First-principles data

Q: What does optB88-vdW//rev-vdW-DF2 give for the surface reaction AlClI₂_ads → AlI₂_ads + Cl_ads on NiAl(110), Al/Ni termination (remark: this method puts whole depositions too far uphill; a pose with a barely broken bond is lower)?
A: The reaction energy (each species adsorbed separately) is 0.31 eV.

Task: estimate the r2SCAN+rVV10 result for one NH3 molecule in low-density a-SiO₂ (transition state at a single cell's bottleneck: centre to nearest atom of the empty glass 2.58 Å, ring composition 9 Si and 9 O, shortest guest–glass separation H···O 2.24 Å) (remark: the glass is a bond-switching model).
Answer: Bader charge of the molecule 0.02 e, longest bond length in the molecule 1.019 Å, largest displacement of an atom of the glass 0.22 Å and strain energy of the glass 0.14 eV